Simulation summary

Sb4S3Te3 (space group Immm), under 8 GPa | LDA | volume per atom 22.9 Å³/atom